Within r²SCAN+rVV10 on rescaled r²SCAN geometries, Ar bound to a monovacancy in Ta (Im-3m, #229) (p(Ar) = 1 bar, vacancies in thermal equilibrium, compound formation neglected) (remark: not checked against measurements) is found to have a base-10 logarithm of the solid solubility of argon at 100 °C in atoms per matrix atom of -102.6, a base-10 logarithm of the solid solubility of argon at 400 °C in atoms per matrix atom of -59.3 and a base-10 logarithm of the solid solubility of argon at 800 °C in atoms per matrix atom of -39.2.
Within r²SCAN, the Ar_i defect in Al3Ni2 (P-3m1, #164) (p(Ar) = 1 bar, compound formation neglected) (remark: not checked against measurements) is found to have a base-10 logarithm of the solid solubility of argon at 100 °C in atoms per matrix atom of -98.5, a base-10 logarithm of the solid solubility of argon at 400 °C in atoms per matrix atom of -57.5 and a base-10 logarithm of the solid solubility of argon at 800 °C in atoms per matrix atom of -38.5.
The Ar_i defect in ZrSi2 (Cmcm, #63) (kick-out configuration with Ar on the Si site, P_Ar = 1 bar, in the absence of compound formation) was studied in r²SCAN+rVV10 on rescaled r²SCAN geometries (remark: not checked against measurements), where its base-10 logarithm of the solid solubility of argon at 100 °C in atoms per matrix atom equals -116.2, its base-10 logarithm of the solid solubility of argon at 400 °C in atoms per matrix atom equals -67.4 and its base-10 logarithm of the solid solubility of argon at 800 °C in atoms per matrix atom equals -44.7.
Ar trapped at a vacancy in Ru (P63/mmc) (vacancies in equilibrium, under 1 bar of Ar, if no compound forms) was studied in RPBE on rescaled r²SCAN geometries (remark: not checked against measurements), where its base-10 logarithm of the solid solubility of argon at 100 °C in atoms per matrix atom equals -127.0, its base-10 logarithm of the solid solubility of argon at 400 °C in atoms per matrix atom equals -73.1 and its base-10 logarithm of the solid solubility of argon at 800 °C in atoms per matrix atom equals -48.1.
Within r²SCAN+rVV10 on rescaled r²SCAN geometries, the Ar_i defect in AlCo (Pm-3m, #221) (p(Ar) = 1 bar, compound formation neglected) (remark: not checked against measurements; run without spin, though r2SCAN would give the crystal moments; the small cell strains the interstitial, raising its energy) is found to have a base-10 logarithm of the solid solubility of argon at 100 °C in atoms per matrix atom of -195.8, a base-10 logarithm of the solid solubility of argon at 400 °C in atoms per matrix atom of -111.5 and a base-10 logarithm of the solid solubility of argon at 800 °C in atoms per matrix atom of -72.3.
The Ar_i defect in IrSi (Pnma, #62) (p(Ar) = 1 bar, compound formation neglected) was studied in r²SCAN+rVV10 on rescaled r²SCAN geometries (remark: not checked against measurements; the small cell strains the interstitial, raising its energy), where its base-10 logarithm of the solid solubility of argon at 100 °C in atoms per matrix atom equals -116.5, its base-10 logarithm of the solid solubility of argon at 400 °C in atoms per matrix atom equals -67.7 and its base-10 logarithm of the solid solubility of argon at 800 °C in atoms per matrix atom equals -45.0.